First-principles data

Compound & Symmetry & Method & Electronic density of states at the Fermi level N(E$_F$) [per eV per atom] \\
\hline
orthorhombic Y$_5$Pt$_2$In$_4$ & Pbam & DFT (r2SCAN) & 0.54 \\
tetragonal Ca$_5$AgSn$_4$ & P4/mmm & DFT (r2SCAN) & 0.35 \\
Hf2NiPd & C2/m & DFT (r2SCAN) & 0.53 \\
tetragonal AuInGa & P4/nmm & DFT (r2SCAN) & 0.30 \\
Ho4CoCd & F-43m & DFT (r2SCAN) & 0.77 \\
tetragonal Ba$_2$RuPtP & P4/nmm & r²SCAN+rVV10 & 0.42 \\
orthorhombic Sr$_2$Pd$_5$Zn$_4$ & Fmmm & DFT (r2SCAN) & 0.35 \\
tetragonal ordered In$_{2.5}$Ga$_{0.5}$Sn$_2$ & P4/mmm & DFT (r2SCAN) & 0.50 \\
tetragonal RuZn$_8$ & I4/mmm & DFT (r2SCAN) & 0.31 \\
orthorhombic Sc$_7$AsS$_5$ & Cmcm & DFT (r2SCAN) & 0.50 \\
orthorhombic Pd$_5$Sn$_3$ & Cmmm & DFT (r2SCAN) & 0.36 \\
La6Ge2Se3S & C2/m & r²SCAN+rVV10 & 0.32 \\
cubic PdCuAuIn & F$\bar{4}$3m & DFT (r2SCAN) & 0.32 \\
LaMn3Ti4O12 & Im-3 & r²SCAN+U & 0.14 \\
cubic Sr$_3$Rh$_4$Si$_4$ & I$\bar{4}$3m & DFT (r2SCAN) & 0.39 \\
tetragonal CaFeCuC & P4/nmm & DFT (r2SCAN) & 0.48 \\